DFT results

Compound & Symmetry & Method & Remark & Energy of formation [eV/atom] \\
\hline
δ-Al$_3$Pd$_2$ & - & SCAN & doubtful: it includes the strain energy of another functional's geometry & -1.0 \\
Hf$_2$InV & P4/mmm, tetragonal & PET-OMat-S (machine-learned potential) & - & -0.1 \\
AuPdSn & F$\bar{4}$3m, cubic & revTPSS & - & -0.1 \\
AlCuY$_2$ & P4/mmm, tetragonal & rSCAN & - & -0.4 \\
Hf$_2$N$_4$NbTi & Pmm2, orthorhombic & mBEEF & doubtful: it includes the strain energy of another functional's geometry & -1.6 \\
ilmenite-type MnNiO$_3$ & - & MS1 & - & -1.7 \\
Br$_3$ClH$_3$I$_2$Na$_3$ & Cm, monoclinic & PET-OMat-S+D3(BJ) (machine-learned potential) & - & -1.0 \\
LaAlS2 & Pmn21 & mBEEF & - & -1.6 \\
Cu$_5$Sn & C2/m, monoclinic & N12 & - & 0.0 \\
AuNb$_6$Ta & Pm$\bar{3}$, cubic & HSE & - & -0.1 \\
Hg$_2$SnGeAsP$_3$ & P1 & PET-MAD-S 1.6 (machine-learned potential) & - & 0.0 \\
C$_2$CsF$_2$O$_6$Rb$_5$ & Pm, monoclinic & vdW-DF2 & - & -2.2 \\
Ge3Bi2S6 & R3m & LDA & doubtful: it includes the strain energy of another functional's geometry & -0.3 \\
Al$_5$Ru$_3$ & P$\bar{6}$m2, hexagonal & PET-OMat-S (machine-learned potential) & - & -0.3 \\
In$_3$Rh$_2$Zr$_3$ & P$\bar{6}$2m, hexagonal & r²SCAN & - & -0.7 \\
Ag$_2$Au$_4$In & Cm, monoclinic & GGA-PBEsol & - & -0.1 \\
AtO$_2$Sb & Cmcm, orthorhombic & LDA & doubtful: it includes the strain energy of another functional's geometry & -1.1 \\
Al$_2$GaIn$_3$Sb$_6$ & P$\bar{4}$m2, tetragonal & r²SCAN & - & -0.2 \\
CdSb2S4 & C2/m & HSE06+D3(BJ) & - & -0.5 \\
CdPbSTe & R3m, rhombohedral & HSE & - & -0.5 \\
Sr2CaAl3 & P4/mmm & BLYP & - & -0.4 \\
BiO$_3$Sc & R3c, rhombohedral & MS1 & - & -2.4 \\
La$_3$MgN & P4/mmm, tetragonal & PET-OMat-S (machine-learned potential) & - & -0.6 \\
ordered PtSe$_{0.75}$S$_{0.25}$ & I$\bar{4}$2m, tetragonal & PET-MAD-S 1.6 (machine-learned potential) & - & -0.4 \\
HfPtS$_3$Se$_3$Sn & P1, triclinic & vdW-DF & - & -0.8 \\
GePRb & R3m, rhombohedral & GGA-PBEsol & - & -0.3 \\
ordered Sn$_{1.5}$Si$_{0.5}$C$_3$ & R3m, rhombohedral & r²SCAN & - & 1.0 \\
Pt$_2$S$_2$SeSn$_2$Te$_5$ & Cm, monoclinic & HSE & doubtful: it includes the strain energy of another functional's geometry & -0.3 \\
Br$_2$ILi & P6$_3$/mmc, hexagonal & MACE-MPA-0 (machine-learned potential) & - & -1.0 \\
Al$_2$In$_5$Sb$_7$ & R3m, rhombohedral & r²SCAN & - & -0.2 \\
Zr2TiAu & P4/mmm & HSE & - & -0.3 \\
C$_4$Si$_3$Zr & P$\bar{4}$m2, tetragonal & r²SCAN & - & -0.2 \\